First-principles data

Task: estimate the r²SCAN+D3(BJ) result for a two-dimensional (2D) nanosheet of WSeTe in C2/m (2-layer).
Answer: mean distance to the nearest neighbour 2.614 Å, height between the outermost atoms 10.56 Å and mean spacing of the layers 6.832 Å